Computed values

formula  space group  case  theory  result  experiment
Y3InN4  Pm-3m  on the lattice of Sc3InN4  PBE+rVV10L  computed band gap 0.50 eV  -
In2Te3  P3m1  -  r²SCAN+D3(BJ)  computed band gap 0.00 eV  In2Te3 (F-43m): band gap 1.2 eV
HfCr6Ga6  #71  -  GGA-PBE  formation energy from the elements -0.10 eV atom⁻¹  -
YInAlN3  #12  -  HSE  computed lowest direct bandgap 2.961 eV  -